Calculated properties

Mo2P in P21/m; r2SCAN; shear modulus of elasticity 133 GPa; Young's modulus 337 GPa
Ni₂RhSi₆ in Immm, orthorhombic; PBEsol; shear modulus of elasticity 63 GPa; Young's modulus 168 GPa
Mo5TcGe6Si6 in P2/c; r2SCAN; shear modulus of elasticity 158 GPa; Young's modulus 373 GPa
Ta₂CH in P3m1, trigonal; r2SCAN; shear modulus of elasticity 127 GPa; Young's modulus 327 GPa
calcium iridate (CaIrO₃) in Pnma, orthorhombic; r2SCAN; shear modulus of elasticity 52 GPa; Young's modulus 139 GPa
Sn5Sb2Te8 in I4/mmm; r2SCAN; shear modulus of elasticity 25 GPa; Young's modulus 62 GPa
ErZnGa in P6₃mc, hexagonal; r2SCAN; shear modulus of elasticity 68 GPa; Young's modulus 161 GPa
Sr15SiO16 in R3m; r2SCAN; shear modulus of elasticity 43 GPa; Young's modulus 110 GPa
ScAuGe in P6₃mc, hexagonal; r2SCAN; shear modulus of elasticity 51 GPa; Young's modulus 132 GPa
VWO₅ in Pnma, orthorhombic; r2SCAN; shear modulus of elasticity 40 GPa; Young's modulus 106 GPa
Li₂SrRuSi in Cmcm, orthorhombic; r2SCAN; shear modulus of elasticity 12 GPa; Young's modulus 32 GPa
LiAg₂VO₄ in I4̄2m, tetragonal; r2SCAN; shear modulus of elasticity 20 GPa; Young's modulus 54 GPa
Hf₂ZnSb₃ in P4̄m2, tetragonal; r2SCAN; shear modulus of elasticity 55 GPa; Young's modulus 139 GPa
L10 CoPt in P4/mmm, tetragonal; r2SCAN; shear modulus of elasticity 98 GPa; Young's modulus 258 GPa [observed: CoPt (phase not stated): Young's modulus = 196.13 GPa (tempered after quenching, partly ordered)]
Hg₃ZnTe₄ in I4̄2m, tetragonal; r²SCAN+rVV10; shear modulus of elasticity 16 GPa; Young's modulus 42 GPa
Co₃RuPd₂ in P4/mmm, tetragonal; r2SCAN; shear modulus of elasticity 88 GPa; Young's modulus 230 GPa
(As4S5)(S8)3 in P1; r²SCAN+rVV10; shear modulus of elasticity 4 GPa; Young's modulus 11 GPa
KBa₆TaSi₆F₄₂ in R3̄, rhombohedral; r2SCAN; shear modulus of elasticity 25 GPa; Young's modulus 63 GPa
Zn2(N3)N in Pna21; r2SCAN; shear modulus of elasticity 25 GPa; Young's modulus 66 GPa
Heusler Ru₂TaGa; r²SCAN+rVV10; shear modulus of elasticity 141 GPa; Young's modulus 360 GPa
PbHgCd₄O₄(BO₃)₂ in Pnma, orthorhombic; r2SCAN; shear modulus of elasticity 36 GPa; Young's modulus 99 GPa
Cu3WO6 in Pa-3; r2SCAN; shear modulus of elasticity 58 GPa; Young's modulus 151 GPa
BeNiF6 in Pbca; r²SCAN+rVV10; shear modulus of elasticity 21 GPa; Young's modulus 53 GPa
SrCe2O4 in I-42d; r2SCAN; shear modulus of elasticity 35 GPa; Young's modulus 94 GPa